Simulation summary

Formula	Symmetry	System	Method	Result
Fe8CoRuRh6	Pm-3m	(100) surface	r²SCAN	specific surface energy 2.5 J/m^2
Cr6CoGa3 intermetallic	P4/mmm, #123	-	BEEF-vdW	largest atom-resolved magnetic moment 2.08 Bohr magnetons; saturation magnetisation μ_0M_s 0.48 T; abs(P(E_F)) 53 %
TiNbFe4Sn2 intermetallic	P4/mmm, #123	double counting: fixed, bands: pbesol, kelvin: 600	PBEsol+DMFT at 600 K with a fixed double counting, paramagnetic	gap in the paramagnetic DMFT spectral function 0.0 eV; mass renormalisation factor within DMFT 2.00; Sommerfeld constant per formula unit calculated within DMFT 37.5 mJ/(mol K²); largest long-time local moment (z component, paramagnetic DMFT) 0.50 Bohr magnetons; largest DMFT instantaneous on-site magnetic moment (z component) 1.76 Bohr magnetons
BaTi2Bi2 intermetallic	I4/mmm, #139	u: 6.0, double counting: fixed, bands: pbesol, kelvin: 600	PBEsol+DMFT at 600 K with U = 6 eV and a fixed double counting, paramagnetic	gap in the paramagnetic DMFT spectral function 0.0 eV; mass renormalisation factor within DMFT 2.04; Sommerfeld constant per formula unit calculated within DMFT 36.8 mJ/(mol K²); largest long-time local moment (z component, paramagnetic DMFT) 0.89 Bohr magnetons; largest DMFT instantaneous on-site magnetic moment (z component) 1.87 Bohr magnetons